First-principles data

rock salt Al0.67Sc0.33N with compensating vacancies on 2.08% of the cation sites and compensating vacancies on 2.08% of the N sites, stress-free, one quasi-random Al31Sc16N47 cell / DFT-LDA (remark: the same calculation in HSE06 missed its lab check) / calculated band gap (counting any defect levels) 1.29 eV
diamond cubic silicon, substitutional Se complexed with substitutional As (Se(Si)–As(Si)), total magnetic moment 0 μB for q = +1 and 1 μB for q = 0 / DD-r2SCAN (remark: from an extrapolated curve; such barriers missed their lab check, and real ones can be far lower) / classical capture barrier from the configuration-coordinate curves (electron capture at charge +1) 0.27 eV
amorphous Al2O3 with 7.2 OH per nm², surface Al atom (bonded to 3 O, and to N of the adsorbate; 0.7 Å below the adsorbate-free surface's top heavy atom) beside intact adsorbed NH, coverage 0.90 per nm² / r2SCAN+rVV10 (remark: one small patch, and a learned potential made the glass; the surface is metastable, as it has a lower form; at best metastable, as a reacted form is lower; a bond of the surface opens) / shortest bond length Al-O 1.70 Å / longest bond length Al-O 1.84 Å / bond length Al-N (to the adsorbate) 1.89 Å
amorphous indium gallium zinc oxide with an atomic ratio of In:Ga:Zn = 5:1:6, Zn atom (neighbours O at 1.95, 1.98 and 2.08 Å; nearest metal Zn at 2.77 Å; 1.77 Å from the defect) with the most spin in its sphere at an O vacancy (charge +1; the missing O was bonded to 1 In, 1 Ga and 2 Zn; nearest metals Zn at 1.8 Å, Zn at 1.8 Å, In at 2.6 Å, Ga at 2.9 Å and Zn at 3.5 Å) / LAK on r2SCAN geometries (remark: a learned potential made the glass; it may ionize in a larger cell; this form is never the stable one in HSE06) / net s spin on the atom (in its PAW sphere) 0.059 electrons / net p spin on the atom (in its PAW sphere) 0.052 electrons / net d spin on the atom (in its PAW sphere) 0.005 electrons
Pca2₁ Hf0.75Zr0.25O2 with an uncompensated oxygen-vacancy concentration of 4.69% of the O sublattice, zero stress, one Hf24Zr8O61 SQS supercell, coherent switching path through the t-phase / r2SCAN+rVV10 / volume per cation site (at the transition state) 33.20 Å³ / calculated band gap (at the transition state) 1.08 eV
the gas-phase reaction Zr(NEtMe)4 → Zr(NHMe)(NEtMe)3 + C2H4 / PBE0-D3(BJ) / magnitude of the transition state's imaginary frequency 1034 cm-1 / C-H distance in the transition state (breaking bond) 1.691 Å / N-C distance in the transition state (breaking bond) 1.536 Å / N-H distance in the transition state (forming bond) 1.157 Å
gaseous MoO(OH), name: hydroxooxomolybdenum / PBE0-D3(BJ)//ωB97X-D3(BJ) (remark: the doublet is spin-contaminated, so the true gap may differ much) / electronic energy of the doublet relative to the quartet 0.59 eV
P21/c Hf0.5Zr0.5O2 co-doped with 3.12% Al and 3.12% Y on the cation sublattice, charge-compensated by vacancies on 1.56% of O sites, σ = 0, single SQS configuration, Hf15Zr15AlYO63 / HSE06 hybrid DFT / mean static permittivity (at fixed strain) 18.1 / lowest principal static permittivity (at fixed strain) 15.7 / middle principal static permittivity (at fixed strain) 18.9 / highest principal static permittivity (at fixed strain) 19.7
gaseous ZrF2Cl, name: chlorodifluorozirconium / PBE0-D3(BJ)//ωB97X-D3(BJ) (remark: not checked against measurements) / adiabatic ionization energy 7.90 eV / vertical electron affinity 0.98 eV / adiabatic electron affinity 1.01 eV / anion vertical detachment energy 1.09 eV
HfZrO4 [Pc], vacancy of Zr, polar orthorhombic phase, Hf and Zr in alternate (001) planes, charge -1, spin 1/2, about C1 symmetry, nucleus: Zr with 7 O at 2.09 to 2.32 Å, 2.98 Å from the atom with the most spin / PBEsol on HSE06 geometries (remark: the state is in doubt) / quadrupole coupling eQVzz/h of ⁹¹Zr -35.5 MHz / net spin on the atom (in its Voronoi cell) 0.009 electrons
initially bare Al(100), after adsorbing 3.1 O per nm², reaction H2O(g) → O(surface) + H2(g), 1.27 nm² cell / RPBE//r2SCAN+rVV10 (remark: r2SCAN+rVV10 missed its lab check; a rebuilt layer, which a real surface needn't reach) / mean reaction energy (from zero up to this coverage) -1.68 eV
gaseous FeF(CO)⁻, triplet, anion of: carbonylfluoroiron / ωB97X-D3(BJ) / zero-point energy 0.259 eV / lowest harmonic wavenumber 95 cm-1 / highest harmonic wavenumber 1890 cm-1